First-principles data

Q: What does DFT-r2SCAN give for GeSiW (No. 8) (+3% uniaxial strain along [010])?
A: The electronic density of states near the Fermi level (within about 0.2 eV) is 0.114 states/eV per atom, the strain energy is 15.90 meV per atom and the uniaxial tensile stress (negative in compression) is 11.73 GPa.

Task: estimate the DFT-r2SCAN result for NiSi4Ti3 (No. 6).
Answer: electronic density of states near the Fermi level (within about 0.2 eV) 0.440 states/eV per atom

Q: What does DFT-PBE give for BrCaSb (No. 69)?
A: The electronic density of states near the Fermi level (within about 0.2 eV) is 0.268 states/eV per atom.

Task: estimate the vdW-DF-C09 result for C54-Si2Ti (+3% uniaxial strain along [001]).
Answer: electronic density of states near the Fermi level (within about 0.2 eV) 0.394 states/eV per atom

Q: What does rSCAN give for AuIn2 (Fm-3m) (+1% biaxial strain in the (001) plane, other dimensions held)?
A: The electronic density of states near the Fermi level (within about 0.2 eV) is 0.336 states/eV per atom and the ⟨vF⟩ is 11.90 10⁵ m/s.

Q: What does DFT-PBEsol give for Ni3Ag2CuSn2 (Pmm2) (+3% biaxial strain in the (001) plane, other dimensions held)?
A: The electronic density of states near the Fermi level (within about 0.2 eV) is 0.543 states/eV per atom, the strain energy is 21.43 meV per atom and the avg. in-plane stress (+ = tension) is 7.414 GPa.

Task: estimate the DFT (LDA) result for AuCuIn (No. 156).
Answer: electronic density of states near the Fermi level (within about 0.2 eV) 0.330 states/eV per atom and ⟨vF⟩ 9.667 10⁵ m/s

Q: What does optB86b-vdW give for Co3Fe (No. 25)?
A: The electronic density of states near the Fermi level (within about 0.2 eV) is 1.144 states/eV per atom, the ⟨vF⟩ is 2.141 10⁵ m/s, the DOS spin polarization near EF is -65.80 % and the maximum spin magnetic moment on a single atom is 2.447 μB.